Computed values

| Formula | Case | Functional | Remark | Formation energy of the added N (relative to N2 at 0 K, uncorrected) [eV] | Number of electrons that the defect gives the bottom electrode's own atoms (Bader) | Number of electrons that the defect gives the top electrode's own atoms (Bader) | Bader charge of the added N [e] |
|---|---|---|---|---|---|---|---|
| short-circuited metal-insulator-metal stack (metal: Pt(111), insulator: wurtzite Al0.67Sc0.33N(0001)) | 8 cation planes thick, ordered alloy with zigzag chains of the rarer cation, fcc Pt strained to fit the film, abrupt single-domain model, polarized from bottom to top, with one added N atom in the layer of cation plane 2 from the bottom, one per 55 Å², neutral cell | r²SCAN+rVV10 | not checked against measurements | 2.71 | -0.04 | -0.03 | -1.30 |